{"compound": "C22H18CoN2O10", "space_group": "P-1, triclinic", "method": "r²SCAN+rVV10", "N 2p electron count per atom (filled states)": 3.6, "band center ε_2p − E_VBM of occupied N states [eV]": -5.31, "H 1s electron count per atom (filled states)": 0.6, "band center ε_1s − E_VBM of occupied H states [eV]": -7.16, "Co 3d electron count per atom (filled states)": 7.2, "band center ε_3d − E_VBM of occupied Co states [eV]": -1.82}
{"compound": "Na3Tl(TeO3)2", "space_group": "P-3", "method": "DFT (r2SCAN)", "Tl 6s electron count per atom (filled states)": 1.9, "band center ε_6s − E_VBM of occupied Tl states [eV]": -3.35, "Tl 6p electron count per atom (filled states)": 0.7, "band center ε_6p − E_VBM of occupied Tl states [eV]": -2.62, "Te 5s electron count per atom (filled states)": 1.2, "band center ε_5s − E_VBM of occupied Te states [eV]": -8.29}
{"compound": "Ta2Nb5Cr", "space_group": "Pbam", "method": "DFT (r2SCAN)", "Ta 5d electron count per atom (filled states)": 3.9, "centre of gravity of the occupied Ta 5d states with respect to the Fermi energy [eV]": -1.79, "Nb 4d electron count per atom (filled states)": 4.3, "centre of gravity of the occupied Nb 4d states with respect to the Fermi energy [eV]": -1.77, "Cr 3d electron count per atom (filled states)": 4.9, "centre of gravity of the occupied Cr 3d states with respect to the Fermi energy [eV]": -2.08}
{"compound": "BiTiTeO6", "space_group": "P-31c", "method": "DFT (r2SCAN)", "Te 5s electron count per atom (filled states)": 1.1, "band center ε_5s − E_VBM of occupied Te states [eV]": -9.77, "Te 5p electron count per atom (filled states)": 1.4, "band center ε_5p − E_VBM of occupied Te states [eV]": -7.44, "O 2p electron count per atom (filled states)": 4.9, "band center ε_2p − E_VBM of occupied O states [eV]": -4.76}
{"compound": "Ta6WRu5", "space_group": "Immm, orthorhombic", "method": "DFT (r2SCAN)", "Ta 5d electron count per atom (filled states)": 3.8, "centre of gravity of the occupied Ta 5d states with respect to the Fermi energy [eV]": -3.56, "W 5d electron count per atom (filled states)": 5.2, "centre of gravity of the occupied W 5d states with respect to the Fermi energy [eV]": -2.97, "Ru 4d electron count per atom (filled states)": 7.3, "centre of gravity of the occupied Ru 4d states with respect to the Fermi energy [eV]": -3.63}
{"compound": "Y3Ni2", "space_group": "R-3, rhombohedral", "method": "DFT (r2SCAN)", "Y 4d electron count per atom (filled states)": 2.1, "centre of gravity of the occupied Y 4d states with respect to the Fermi energy [eV]": -1.78, "Ni 3d electron count per atom (filled states)": 8.9, "centre of gravity of the occupied Ni 3d states with respect to the Fermi energy [eV]": -1.99}
{"compound": "CePrN2", "space_group": "R-3m, rhombohedral", "method": "DFT (r2SCAN)", "Ce 5d electron count per atom (filled states)": 1.6, "centre of gravity of the occupied Ce 5d states with respect to the Fermi energy [eV]": -2.85, "Ce 4f electron count per atom (filled states)": 1.0, "centre of gravity of the occupied Ce 4f states with respect to the Fermi energy [eV]": -1.13, "Pr 5d electron count per atom (filled states)": 1.6, "centre of gravity of the occupied Pr 5d states with respect to the Fermi energy [eV]": -2.56}
{"compound": "Cu2TiAl", "space_group": "P63/mmc, hexagonal", "method": "DFT (r2SCAN)", "Cu 3d electron count per atom (filled states)": 9.7, "centre of gravity of the occupied Cu 3d states with respect to the Fermi energy [eV]": -3.88, "Ti 3d electron count per atom (filled states)": 3.0, "centre of gravity of the occupied Ti 3d states with respect to the Fermi energy [eV]": -1.94, "Al 3p electron count per atom (filled states)": 2.8, "centre of gravity of the occupied Al 3p states with respect to the Fermi energy [eV]": -3.27}
{"compound": "Tl3Bi2ScS6", "space_group": "C2/m, monoclinic", "method": "r²SCAN+rVV10", "Tl 6s electron count per atom (filled states)": 1.9, "band center ε_6s − E_VBM of occupied Tl states [eV]": -4.59, "Tl 6p electron count per atom (filled states)": 1.0, "Bi 6s electron count per atom (filled states)": 2.0, "band center ε_6s − E_VBM of occupied Bi states [eV]": -10.19, "Bi 6p electron count per atom (filled states)": 2.1}
{"compound": "Ba2NpI8", "space_group": "C2/m, monoclinic", "method": "r²SCAN+U", "Ba 5p electron count per atom (filled states)": 6.0, "band center ε_5p − E_VBM of occupied Ba states [eV]": -12.56, "Np 6d electron count per atom (filled states)": 2.3, "Np 5f electron count per atom (filled states)": 3.9, "band center ε_5f − E_VBM of occupied Np states [eV]": -1.49, "I 5p electron count per atom (filled states)": 5.4}
{"compound": "MgMnV(PO4)2F2", "space_group": "P1, triclinic", "method": "r²SCAN+U", "O 2p electron count per atom (filled states)": 5.1, "band center ε_2p − E_VBM of occupied O states [eV]": -4.51, "F 2p electron count per atom (filled states)": 5.6, "band center ε_2p − E_VBM of occupied F states [eV]": -5.47}
{"compound": "Y5Ru2Ga", "space_group": "I4/mcm, tetragonal", "method": "DFT (r2SCAN)", "Y 4d electron count per atom (filled states)": 1.9, "centre of gravity of the occupied Y 4d states with respect to the Fermi energy [eV]": -1.85, "Ru 4d electron count per atom (filled states)": 7.6, "centre of gravity of the occupied Ru 4d states with respect to the Fermi energy [eV]": -1.94, "Ga 4s electron count per atom (filled states)": 1.3, "centre of gravity of the occupied Ga 4s states with respect to the Fermi energy [eV]": -6.22}